Crystal, Space group, System, Theory, Remark, CBM effective mass [m_0]
monoclinic ordered Hf0.2Zr0.8Se2, "C2/m, no. 12", "nanosheet, number of layers: 1", r²SCAN+D3(BJ)-ATM, doubtful, 0.41
MnGe4Se5, I4, -, DFT (PBEsol), doubtful: the gap is so narrow that the bands may be inverted, 0.13
monoclinic KNa2Au3C6, "C2/m, no. 12", -, DFT-LDA, -, 0.31
CsRb2Ag3AsP, R3m, -, rSCAN, -, 0.33
CuTeSeCl, P21/c, "sheet, 3 layers", DFT-LDA, doubtful, 2.18
monoclinic ordered Cd0.4Zn0.6S0.2Se0.8, "C2, no. 5", -, HISS, -, 0.15
hexagonal Na3Ba3AsSb2, "P-62m, no. 189", -, WC, -, 0.17
monoclinic Ca2HfPbO6, "P2_1/c, no. 14", -, DFT (r2SCAN), -, 0.57
trigonal Li2UBr6, "P-31c, no. 163", "nanosheet, number of layers: 1", HSE06+D3(BJ), not the ground state, 5.08
trigonal SiBiTe3, "P-31m, no. 162", "nanosheet, 2L", r²SCAN+D3(BJ), doubtful, 0.14
CsHgBrI2, P21/m, -, TASK, -, 0.84
monoclinic MgAl2SeS3, "Cm, no. 8", -, SCAN, -, 0.38
monoclinic ordered HfS0.5Se1.5, "P2_1/m, no. 11", "nanosheet, 2L", rVV10, doubtful, 0.39
tetragonal ordered Ba0.5Sr0.25Ca0.25O, "P4/mmm, no. 123", -, LDA (VWN), -, 0.53
tetragonal Hf2Pt2AlSb, "I-42d, no. 122", -, DFT (PBEsol), -, 0.73
monoclinic Bi5SbTe9, "Cm, no. 8", -, r²SCAN+D4, -, 0.12